{"formula": "gaseous TiF3(NHMe2)", "case": "name: (dimethylamine)trifluorotitanium", "xc": "ωB97M-V//ωB97X-D3(BJ)", "remark": "not checked against measurements", "adiabatic ionisation potential (AIP) [eV]": 6.94}
{"formula": "low-density a-InGaZnO4 (ρ = 4.75 g/cm³)", "case": "In atom (bonded to 5 O; 2.54 Å from the defect) at interstitial H (charge -1; as a hydroxyl; nearest metals Ga at 2.4 Å, Zn at 2.5 Å, In at 2.5 Å, Zn at 3.0 Å and In at 3.0 Å)", "xc": "DFT (r2SCAN)", "remark": "not checked against measurements; a learned potential made the glass; it may ionize in a larger cell; metals trap two of the electrons, and in HSE06 such forms are almost never as stable as charge +1; without the cell's charged background, about 0.2 eV higher per unit of positive charge; with the core hole its sign may differ", "initial-state In 1s core-level shift (CLS) from the mean In binding energy in the defect-free film [eV]": 0.21, "initial-state In 1s core-level binding energy shift relative to the same atom in the defect-free structure [eV]": 0.14}
{"formula": "zinc cluster (n = 6) on a bare TiN(111) substrate with an titanium-terminated surface", "case": "lowest-energy geometry found, no chemical reaction with the support", "xc": "DFT-PBEsol", "remark": "the same calculation in r2SCAN+rVV10 missed its lab check; a larger cell may hold a lower, longer shape; the slab's magnetism may be an artefact", "binding energy per atom relative to isolated adatoms (positive = bound) [eV]": 0.25, "ΔE per atom relative to bulk metal [eV]": -0.54, "E_b/n relative to isolated gas-phase atoms (positive = bound) [eV]": 2.12, "reaction energy for dissociation into adsorbed fragments of 4 and 2 atoms [eV]": 0.66, "reaction energy for dissociation into adsorbed fragments of 3 and 3 atoms [eV]": 0.76}
{"formula": "adsorbate-free Ru(0001)", "case": "surface Ru atom (bonded to H and 9 Ru, and to Si of the adsorbate; 0.1 Å above the adsorbate-free surface's top heavy atom; one of 3 alike) beside reacted SiH3(NiPr2) (split into C6H14NSi (on Ru) and 3 × H (on Ru)), surface coverage 0.99 nm⁻²", "xc": "RPBE ΔSCF on r2SCAN+rVV10 geometries", "remark": "its lab check passed, but had no case like this; other products may be lower", "Ru 3d5/2 XPS peak position on a Fermi-referenced binding-energy scale calibrated with one measured line [eV]": 279.64, "Ru 3d5/2 core-level shift with respect to the substrate line [eV]": -0.36}